Simulation summary

## bare tungsten(110), MoCl5 adsorbed on a full inhibitor layer of thiophene (bound by thiophene → C4H4S*; 2.7 per nm²), less one molecule per cell,, 10 Pa gas pressure, 1.48 nm² cell
transition-state theory on rev-vdW-DF2//r2SCAN+rVV10 results
remark: not checked against measurements; with estimated vibrations
log₁₀ of the equilibrium fractional surface coverage of the undissociated molecule at 400 °C, reactions excluded: 0.0

## amorphous SiO2 with 4.1 OH per nm², (cyclopentadienyl)indium adsorbed, 1.45 nm² cell, gas at 10 Pa
transition-state theory on ωB97M-V//r2SCAN+rVV10 results
remark: not checked against measurements; one patch of a glass that a learned potential made; the reference surface relaxed to a lower form; the slab has a lower form
log₁₀ of the equilibrium fractional surface coverage of the undissociated molecule at 250 °C, reactions excluded: -4.2

## a-Al2O3 slab with 7.2 surface OH per nm², tricarbonyl(cycloheptatriene)molybdenum adsorbed on a full inhibitor layer of ethanol (bound by EtOH + OH* → C2H5O* + H2O; 5.4 per nm²), less one molecule per cell,, 10 Pa gas pressure, 1.11 nm² cell
transition-state theory on HSE06-D3(BJ)//r2SCAN+rVV10 results
remark: not checked against measurements; one patch of a glass that a learned potential made; the slab has a lower form; with estimated vibrations
log₁₀ of the equilibrium fractional surface coverage of the undissociated molecule at 250 °C, reactions excluded: -6.4

## non-crystalline Si3N4 with 4.3 surface NH2 and 4.3 surface NH per square nanometer, tricarbonyl(cycloheptatriene)molybdenum adsorbed on a full inhibitor layer of butanal (bound by butanal → C4H8O*; 0.9 per nm²), 10 Pa gas pressure, 1.16 nm² cell
transition-state theory on HSE06-D3(BJ)//r2SCAN+rVV10 results
remark: not checked against measurements; one patch of a glass that a learned potential made; the slab has a lower form; with estimated vibrations
log₁₀ of the equilibrium fractional surface coverage of the undissociated molecule at 250 °C, reactions excluded: -5.1

## bare copper(111), trichloro(cyclopentadienyl)hafnium adsorbed, 10 Pa gas pressure, 0.88 nm² cell
transition-state theory on rev-vdW-DF2//r2SCAN+rVV10 results
remark: this method missed its lab check on desorption
log₁₀ of the equilibrium fractional surface coverage of the undissociated molecule at 250 °C, reactions excluded: -8.2

## bare ruthenium(0001), dicarbonyl(cyclopentadienyl)cobalt adsorbed on a full inhibitor layer of acetylacetone (enol) (bound by Hacac → C5H7O2* + ½ H2; 2.5 per nm²), less one molecule per cell,, 10 Pa gas pressure, 1.57 nm² cell
transition-state theory on rev-vdW-DF2//r2SCAN+rVV10 results
remark: not checked against measurements; with estimated vibrations
log₁₀ of the equilibrium fractional surface coverage of the undissociated molecule at 250 °C, reactions excluded: -7.4